| crystal | symmetry | method | remark | result |
|---|---|---|---|---|
| Co4BaSe4 | I4/m, #87 | r2SCAN | - | mean atomic volume 20 Å³/atom |
| CsRuBr6 | F-43m | r2SCAN | - | calculated density 3.91 g cm⁻³; cohesive energy of the solid 2.64 eV per atom |
| Zn4TlAs3 | Amm2 | r2SCAN | - | calculated band gap 0.2 eV |
| KAg3TiTe4 | P-43m | r2SCAN | - | calculated band gap 1.4 eV |
| ditantalum hydride | R3, #146 | r2SCAN | - | calculated density 15.31 g cm⁻³; energy above the convex hull of competing phases 117 meV atom⁻¹; cohesive energy of the solid 6.15 eV per atom; DOS at EF 0.37 per eV per atom |
| LiNaO | C2/m, #12 | r2SCAN | - | formation enthalpy -1.6 eV per atom |
| CrLi4Cl6F | F-43m, #216 | r²SCAN+U | - | formation enthalpy -2.0 eV per atom |
| NiFeSi2 | R3, #146 | r2SCAN | - | calculated band gap 0.0 eV |
| Fe2(SO4)2(OH)·H2O | P1, #1 | r²SCAN+U | the magnetic order is undecided | largest site-resolved magnetic moment 3.92 Bohr magnetons; magnetization 0.07 T; energy by which FM order is favored over the best competing order -31 meV per magnetic atom |
| Hf3GeO7 | R3m, #160 | HSE06 | - | mean atomic volume 11 Å³/atom |
| Pb3Lu | I4/mmm, #139 | r2SCAN | - | calculated density 11.72 g cm⁻³; energy above the convex hull of competing phases 37 meV atom⁻¹; cohesive energy of the solid 3.42 eV per atom; DOS at EF 0.38 per eV per atom |
| CrYbB4 | Cmmm, #65 | r2SCAN | - | formation enthalpy -0.6 eV per atom |